Compound  Symmetry  System  Theory  Calculated band gap [eV]
Fe$_{4}$Co$_{4}$C  I4/mmm  -  DFT-r2SCAN  0.00
Ca$_{2}$Ga$_{2}$TaN$_{5}$  P1  spin polarization neglected  DFT-r2SCAN  1.49